When CrPt5P [P4/mmm] (spins alternating (100) planes) is calculated with PBEsol, the magnetic moment is 0.0 μB/atom.

We ran PBEsol+SOC on tetragonal intermetallic FeNi4Zn3 [P4/mmm] (ε_biax = +2% in the (001) plane) and found that its magnetic moment is 0.4 μB/atom.

We ran r²SCAN on D019 Fe3Ga (under uniaxial strain of +1% in the [0001] direction) and found that its magnetic moment is 1.8 μB/atom.

When triclinic intermetallic FeCo2NiPd [P-1] (P-1 site ordering, fraction of unlike pairs = 80%) is calculated with r²SCAN, the magnetic moment is 1.5 μB/atom.

When orthorhombic intermetallic MoCo5PtAl [Amm2] is calculated with SOGGA, the magnetic moment is 0.4 μB/atom.

We ran BLYP on tetragonal intermetallic MnRh2Pb4 [P4/mmm] (remark: not the ground state) and found that its magnetic moment is 0.0 μB/atom.

We ran LDA on murdochite-type Mg6MnO8 and found that its magnetic moment is 0.2 μB/atom.

When tetragonal intermetallic MnCoPt6 [P4mm] is calculated with HSE06, the magnetic moment is 0.0 μB/atom.

We ran PBEsol on monoclinic BaTi2AlO6 (barium titanium aluminum oxide) [Cm] (under uniaxial strain of +2% in the [001] direction) and found that its magnetic moment is 0.1 μB/atom.

When tetragonal intermetallic CrRh2Pb [I4/mmm] (+2% (001) biaxial strain, out-of-plane dimension fixed) is calculated with LDA (VWN), the magnetic moment is 0.0 μB/atom.

When rhombohedral OsTlBr6 (osmium thallium bromide) [R-3m] (lattice parameters set to OsTlCl6 values) is calculated with PBEsol, the magnetic moment is 0.0 μB/atom.

When monoclinic Sc2VSi2 (scandium vanadium silicide) [C2/m] is calculated with PBE, the magnetic moment is 0.0 μB/atom.

We ran HSE06 on Gd2AgZn [P4/mmm] (+1% biaxial strain in the (001) plane) and found that its magnetic moment is 3.8 μB/atom.

We ran PBEsol on tetragonal EuAgTeF [P4/nmm] (under uniaxial strain of -3% in the [110] direction) and found that its magnetic moment is 1.8 μB/atom.

When tetragonal intermetallic FeIrPt6 [I4/mmm] (+2% (001) biaxial strain, out-of-plane dimension fixed) is calculated with PBEsol, the magnetic moment is 0.6 μB/atom.

We ran PBEsol on tetragonal intermetallic CoNi2In [P4/mmm] and found that its magnetic moment is 0.5 μB/atom.

We ran BLYP on orthorhombic TiVO4 (titanium vanadium oxide) [Pmc2_1] (+1.5% (001) biaxial strain, out-of-plane dimension fixed) and found that its magnetic moment is 0.2 μB/atom.

When Cu4P6N12O [I-43m] is calculated with MN15-L, the magnetic moment is 0.2 μB/atom.

We ran PBEsol on monoclinic intermetallic PdCo2Pt5Ni2 [P2/m] (under uniaxial strain of -2% in the [100] direction) and found that its magnetic moment is 0.7 μB/atom.

We ran LDA on trigonal CrVZrN3 (chromium vanadium zirconium nitride) [P3m1] (ε_biax = +0.75% in the (0001) plane) and found that its magnetic moment is 0.3 μB/atom.

When orthorhombic intermetallic Lu5TiZn6 [Immm] is calculated with r²SCAN, the magnetic moment is 0.1 μB/atom.

When Fe2CrCSn [P4/mmm] (+1% biaxial strain in the (001) plane) is calculated with r²SCAN+SOC, the magnetic moment is 0.9 μB/atom.

We ran PBEsol+SOC on hexagonal Fe4C2AsSe [P-6m2] and found that its magnetic moment is 0.5 μB/atom.

We ran PBEsol on monoclinic intermetallic Mn2Ru2PtNi3 [C2/m] and found that its magnetic moment is 0.0 μB/atom.